First-principles data

[r²SCAN+rVV10] Y2Ni4Ga3Si (P-4m2, #115): density of states within about 0.4 eV of the Fermi level = 0.586 states/eV per atom
[PBEsol] D022 NbPd3 (I4/mmm, #139), silicon on the palladium site (Si_{Pd}) (site 1 of 2), doped with 3.7% silicon: density of states within about 0.4 eV of the Fermi level = 0.499 states/eV per atom
[r²SCAN+SOC] Pd3InSn2 (Cmcm, #63): density of states within about 0.4 eV of the Fermi level = 0.436 states/eV per atom
[HSE06] Hf2WSi3C6 (P3m1, #156), boron on the silicon site (B_{Si}) (site 2 of 3), 1 of 9 replaced: density of states within about 0.4 eV of the Fermi level = 0.113 states/eV per atom
[r²SCAN+SOC] BaAl2Sn2 (P4/nmm, #129), neutral aluminum on the tin site (Al_{Sn}) (4-fold site), calculated in a cell of 30 atoms: density of states within about 0.4 eV of the Fermi level = 0.336 states/eV per atom
[HSE12s] CoTe (P4/nmm, #129) (remark: doubtful: the cells may be in different spin or electronic states, so their differences needn't come from the stated change): density of states within about 0.4 eV of the Fermi level = 0.602 states/eV per atom
[r2SCAN] W2MoGe2Si4 (I4mm, #107): density of states within about 0.4 eV of the Fermi level = 0.136 states/eV per atom
[PBEsol] BaZnIn3 (I4mm, #107), neutral barium-site vacancy (V_{Ba}), calculated in a cell of 25 atoms: density of states within about 0.4 eV of the Fermi level = 0.413 states/eV per atom